Formula	Symmetry	Method	Result
YZr2N3	P4/mmm	r2SCAN	bulk elastic modulus 223 GPa
Hg2ZnIn6P7S2	Imm2	r²SCAN+rVV10	E_form -0.3 eV atom⁻¹